{"formula": "Zn3NiSr", "sg": "Cmcm", "xc": "r2SCAN", "mean Bader basin volume (Sr) [Å³]": 18.8, "mean Bader basin volume (Ni) [Å³]": 15.6, "mean Bader basin volume (Zn) [Å³]": 18.9}
{"formula": "Rh2RuHfB", "sg": "P4/mmm", "xc": "r2SCAN", "mean Bader basin volume (Hf) [Å³]": 12.8, "mean Bader basin volume (Ru) [Å³]": 16.6, "mean Bader basin volume (Rh) [Å³]": 16.5, "mean Bader basin volume (B) [Å³]": 6.0}
{"formula": "URbOBr4", "sg": "C2/m", "xc": "r2SCAN+rVV10", "mean Bader basin volume (Rb) [Å³]": 27.5, "mean Bader basin volume (U) [Å³]": 17.6, "mean Bader basin volume (O) [Å³]": 16.1, "mean Bader basin volume (Br) [Å³]": 38.3}
{"formula": "Ga5AuSr2", "sg": "Cmcm", "xc": "r2SCAN", "mean Bader basin volume (Sr) [Å³]": 18.9, "mean Bader basin volume (Au) [Å³]": 32.3, "mean Bader basin volume (Ga) [Å³]": 21.5}
{"formula": "Zn5Al4", "sg": "I4/mmm", "xc": "r2SCAN", "mean Bader basin volume (Zn) [Å³]": 16.1, "mean Bader basin volume (Al) [Å³]": 14.0}
{"formula": "TiTlF5", "sg": "Imma", "xc": "r2SCAN", "mean Bader basin volume (Tl) [Å³]": 29.6, "mean Bader basin volume (Ti) [Å³]": 6.5, "mean Bader basin volume (F) [Å³]": 15.7}
{"formula": "WVB3", "sg": "Cmcm", "xc": "r2SCAN", "mean Bader basin volume (V) [Å³]": 8.2, "mean Bader basin volume (W) [Å³]": 12.7, "mean Bader basin volume (B) [Å³]": 7.8}
{"formula": "C7H5N3O", "sg": "P21/c", "xc": "r2SCAN+rVV10", "mean Bader basin volume (C) [Å³]": 9.5, "mean Bader basin volume (H) [Å³]": 5.4, "mean Bader basin volume (O) [Å³]": 15.5, "mean Bader basin volume (N) [Å³]": 16.7}
{"formula": "Al2Cu9Nd", "sg": "I41/amd", "xc": "r2SCAN", "mean Bader basin volume (Nd) [Å³]": 19.0, "mean Bader basin volume (Cu) [Å³]": 14.7, "mean Bader basin volume (Al) [Å³]": 7.5}
{"formula": "GaPtCoMn", "sg": "F-43m", "xc": "r2SCAN", "mean Bader basin volume (Mn) [Å³]": 10.1, "mean Bader basin volume (Co) [Å³]": 12.1, "mean Bader basin volume (Pt) [Å³]": 19.9, "mean Bader basin volume (Ga) [Å³]": 11.4}
{"formula": "GaMnF5", "sg": "Immm", "xc": "r2SCAN+U", "mean Bader basin volume (Mn) [Å³]": 10.9, "mean Bader basin volume (Ga) [Å³]": 6.3, "mean Bader basin volume (F) [Å³]": 14.9}
{"formula": "PtRuNb14", "sg": "Cmmm", "xc": "r2SCAN", "mean Bader basin volume (Nb) [Å³]": 16.9, "mean Bader basin volume (Ru) [Å³]": 20.0, "mean Bader basin volume (Pt) [Å³]": 22.4}
{"formula": "Y3ScIr8", "sg": "R3m", "xc": "r2SCAN", "mean Bader basin volume (Y) [Å³]": 13.8, "mean Bader basin volume (Sc) [Å³]": 11.0, "mean Bader basin volume (Ir) [Å³]": 19.8}
{"formula": "AlScZnS4", "sg": "Imma", "xc": "r2SCAN", "mean Bader basin volume (Zn) [Å³]": 13.6, "mean Bader basin volume (Sc) [Å³]": 9.7, "mean Bader basin volume (Al) [Å³]": 4.8, "mean Bader basin volume (S) [Å³]": 26.8}
{"formula": "Y8CTe4S3", "sg": "R-3m", "xc": "r2SCAN", "mean Bader basin volume (Y) [Å³]": 16.2, "mean Bader basin volume (C) [Å³]": 23.1, "mean Bader basin volume (Te) [Å³]": 38.8, "mean Bader basin volume (S) [Å³]": 28.0}
{"formula": "MoGaScO6", "sg": "P42nm", "xc": "r2SCAN", "mean Bader basin volume (Sc) [Å³]": 8.3, "mean Bader basin volume (Ga) [Å³]": 7.0, "mean Bader basin volume (Mo) [Å³]": 8.4, "mean Bader basin volume (O) [Å³]": 12.6}
{"formula": "TlRuP2O8", "sg": "R-3", "xc": "r2SCAN", "mean Bader basin volume (Tl) [Å³]": 31.9, "mean Bader basin volume (Ru) [Å³]": 9.6, "mean Bader basin volume (P) [Å³]": 2.9, "mean Bader basin volume (O) [Å³]": 15.1}
{"formula": "Zn2IrRh", "sg": "Cm", "xc": "r2SCAN", "mean Bader basin volume (Rh) [Å³]": 15.7, "mean Bader basin volume (Ir) [Å³]": 17.7, "mean Bader basin volume (Zn) [Å³]": 10.7}
{"formula": "AlZnPdTi", "sg": "F-43m", "xc": "r2SCAN", "mean Bader basin volume (Ti) [Å³]": 10.4, "mean Bader basin volume (Pd) [Å³]": 23.0, "mean Bader basin volume (Zn) [Å³]": 16.6, "mean Bader basin volume (Al) [Å³]": 9.4}
{"formula": "Ca3B2N4", "sg": "Immm", "xc": "r2SCAN", "mean Bader basin volume (Ca) [Å³]": 12.7, "mean Bader basin volume (B) [Å³]": 3.4, "mean Bader basin volume (N) [Å³]": 19.4}
{"formula": "RhNiFe2", "sg": "I4/mmm", "xc": "r2SCAN", "mean Bader basin volume (Fe) [Å³]": 10.7, "mean Bader basin volume (Ni) [Å³]": 12.0, "mean Bader basin volume (Rh) [Å³]": 16.5}
{"formula": "SrAg2Ga", "sg": "Pnma", "xc": "r2SCAN", "mean Bader basin volume (Sr) [Å³]": 19.7, "mean Bader basin volume (Ag) [Å³]": 25.2, "mean Bader basin volume (Ga) [Å³]": 20.4}
{"formula": "MnCa3O4", "sg": "Pmmm", "xc": "r2SCAN+U", "mean Bader basin volume (Ca) [Å³]": 11.3, "mean Bader basin volume (Mn) [Å³]": 11.0, "mean Bader basin volume (O) [Å³]": 14.9}
{"formula": "RhRbIO6", "sg": "P312", "xc": "r2SCAN", "mean Bader basin volume (Rb) [Å³]": 27.1, "mean Bader basin volume (Rh) [Å³]": 11.2, "mean Bader basin volume (I) [Å³]": 9.1, "mean Bader basin volume (O) [Å³]": 15.2}
{"formula": "InY2Se", "sg": "R-3m", "xc": "r2SCAN+rVV10", "mean Bader basin volume (Y) [Å³]": 17.4, "mean Bader basin volume (In) [Å³]": 39.6, "mean Bader basin volume (Se) [Å³]": 30.9}
{"formula": "MgNa2TeS4", "sg": "Imma", "xc": "r2SCAN", "mean Bader basin volume (Na) [Å³]": 9.0, "mean Bader basin volume (Mg) [Å³]": 5.9, "mean Bader basin volume (Te) [Å³]": 19.6, "mean Bader basin volume (S) [Å³]": 30.9}
{"formula": "KLi6RhO6", "sg": "R-3m", "xc": "r2SCAN", "mean Bader basin volume (K) [Å³]": 17.3, "mean Bader basin volume (Li) [Å³]": 2.8, "mean Bader basin volume (Rh) [Å³]": 10.4, "mean Bader basin volume (O) [Å³]": 15.1}
{"formula": "Cs2SnN6H12", "sg": "P-3", "xc": "r2SCAN+rVV10", "mean Bader basin volume (Cs) [Å³]": 33.6, "mean Bader basin volume (Sn) [Å³]": 11.4, "mean Bader basin volume (N) [Å³]": 16.7, "mean Bader basin volume (H) [Å³]": 4.0}
{"formula": "Sc4NiCaO8", "sg": "R3m", "xc": "r2SCAN+U", "mean Bader basin volume (Ca) [Å³]": 12.8, "mean Bader basin volume (Ni) [Å³]": 9.5, "mean Bader basin volume (Sc) [Å³]": 8.9, "mean Bader basin volume (O) [Å³]": 14.7}
{"formula": "T′-Ni3La4O8", "xc": "r2SCAN+U", "mean Bader basin volume (La) [Å³]": 17.7, "mean Bader basin volume (Ni) [Å³]": 12.4, "mean Bader basin volume (O) [Å³]": 12.5}
{"formula": "Rb2LiGaF6", "sg": "R-3m", "xc": "r2SCAN", "mean Bader basin volume (Rb) [Å³]": 22.7, "mean Bader basin volume (Li) [Å³]": 3.2, "mean Bader basin volume (Ga) [Å³]": 6.4, "mean Bader basin volume (F) [Å³]": 14.1}
{"formula": "Pu2NiBaN4", "sg": "Cmcm", "xc": "r2SCAN", "mean Bader basin volume (Ba) [Å³]": 23.3, "mean Bader basin volume (Ni) [Å³]": 10.5, "mean Bader basin volume (Pu) [Å³]": 16.8, "mean Bader basin volume (N) [Å³]": 13.4}